First-principles data

[r2SCAN] Sr₂OIBr (Ima2, no. 46): volume = 30.2 Å³/atom
[PBEsol] LuAgSSe (R3̄m, no. 166), -1.5% (112̄0) biaxial strain: static dielectric constant = 21.0